Simulation summary

Crystal, Space group, Case, Method, Result, observed
orthorhombic In7Ni2La3(1 5 1) surface, Cmmm, no spin, r²SCAN, surface energy γ 0.88 J/m2, -
cubic SnRu(2 1 0) surface, P2_13, -, r²SCAN, surface energy γ 1.59 J/m2, -
orthorhombic AlMnHf, Cmcm, -, r²SCAN, modulus of rigidity (G) 90 GPa; Young's modulus E 214 GPa, -
stannite CuZn2GaSe4, I-42m, -, r²SCAN, heat of formation -0.71 eV atom⁻¹, -
Ba3LaH8, Pm-3m, -, PBE0, total magnetic moment per atom 0.00 μB per atom, -
τ-manganese aluminum(2 0 1) surface, P4/mmm, -, r²SCAN, surface energy γ 1.79 J/m2, -
tetragonal AlZn2AgS4, I-42m, -, "r2SCAN, Reuss's bound at 300 K", r2SCAN Reuss-averaged bulk modulus at room temperature 73.1 GPa, -
orthorhombic Ag2SrSiS4, I222, -, r2SCAN+rVV10, modulus of rigidity (G) 21 GPa; Young's modulus E 56 GPa, -
tetragonal V2HfH4, I4_1/a, -, PBEsol, total magnetic moment per atom 0.00 μB per atom, -
alpha-aluminium oxide, R-3c, -, AFQMC on cohesion (with the RPA's size correction), E_coh (AFQMC) 6.469 eV atom⁻¹; relative correlation contribution to the cohesive energy 30 %, "cohesive energy 3052 kJ/mol (α, 0 K, from formation enthalpies)"
Fe2CoGe, F-43m, "double counting: fixed, bands: pbesol, kelvin: 600", "PBEsol+DMFT at 600 K with a fixed double counting, paramagnetic", band gap of the paramagnetic state from DMFT 0.0 eV; long-lived local magnetic moment (DMFT) 2.49 Bohr magnetons; max. local √⟨m_z²⟩ (DMFT) 2.71 Bohr magnetons, -
monoclinic Ti2PbO6(1 0 -1) surface, C2/m, -, r2SCAN+U, valence band maximum below the vacuum level 7.26 eV, -